Simulation summary

Calculations on the initial uptake of bis(cyclopentadienyl)ruthenium with no inhibitor on bare Ru(0001) versus hydroxylated monoclinic ZrO2(-111), with 4.5 bridging OH per nm² (precursor at 10 Pa) with transition-state theory on optB88-vdW//r2SCAN+rVV10 (no better than guessing on published processes) (remark: r2SCAN+rVV10 missed its lab check on sticking probabilities; first steps on ideal surfaces, not a film's selectivity; this approach missed its lab check on selectivity; uptake on Ru(0001) may be too high; uptake on ZrO2 may be too high) yield a log10 of the uptake rate on Ru(0001) over that on ZrO2 (150 °C) of 16.0, a log10 of the uptake rate on Ru(0001) over that on ZrO2 (250 °C) of 13.8 and a log10 of the uptake rate on Ru(0001) over that on ZrO2 (350 °C) of 12.2.